First-principles data

Within optB88-vdW//rev-vdW-DF2, NH3/Ir(100) (A = 1.19 nm²) is found to have an integral adsorption energy per adsorbate at 0.8 nm⁻² (negative if bound) of -1.37 eV, an integral adsorption energy per adsorbate at 3.4 nm⁻² (negative if bound) of -1.14 eV, an integral adsorption energy per adsorbate at 5.0 nm⁻² (negative if bound) of -0.93 eV and an integral adsorption energy per adsorbate at 6.7 nm⁻² (negative if bound) of -0.75 eV.
PF3/Rh(100) (A = 1.16 nm²) was studied in optB88-vdW//rev-vdW-DF2, where its integral adsorption energy per adsorbate at 0.9 nm⁻² (negative if bound) equals -1.85 eV, its integral adsorption energy per adsorbate at 1.7 nm⁻² (negative if bound) equals -1.87 eV, its integral adsorption energy per adsorbate at 2.6 nm⁻² (negative if bound) equals -1.88 eV, its integral adsorption energy per adsorbate at 3.4 nm⁻² (negative if bound) equals -1.89 eV, its integral adsorption energy per adsorbate at 4.3 nm⁻² (negative if bound) equals -1.91 eV and its integral adsorption energy per adsorbate at 5.2 nm⁻² (negative if bound) equals -1.77 eV.
Within rev-vdW-DF2, an adlayer of AlF on the Al-terminated (110) facet of ZrAl3 in the D0₂₃ structure (A = 1.47 nm²) (remark: not checked against measurements; lies above a mixture of thinner and denser layers in rev-vdW-DF2) is found to have an integral adsorption energy per adsorbate at 2.0 nm⁻² (negative if bound) of -1.82 eV, an integral adsorption energy per adsorbate at 4.1 nm⁻² (negative if bound) of -1.80 eV, an integral adsorption energy per adsorbate at 6.1 nm⁻² (negative if bound) of -1.85 eV and an integral adsorption energy per adsorbate at 8.2 nm⁻² (negative if bound) of -1.88 eV.
Within optB88-vdW//rev-vdW-DF2, an adlayer of dmbd on Al/Ru-terminated RuAl(110) (1.77 nm² cell, dmbd: 2,3-dimethylbutadiene) (remark: not checked against measurements; at best metastable in rev-vdW-DF2; a forced packing, past saturation) is found to have an integral adsorption energy per adsorbate at 4.5 nm⁻² (negative if bound) of -0.20 eV.
Within r²SCAN+rVV10//rev-vdW-DF2, AlCl adlayer on the Al-terminated NiAl (100) facet (A = 1.0 nm²) (remark: not checked against measurements; at best metastable in rev-vdW-DF2; a forced packing, past saturation) is found to have an integral adsorption energy per adsorbate at 12.1 nm⁻² (negative if bound) of -1.96 eV.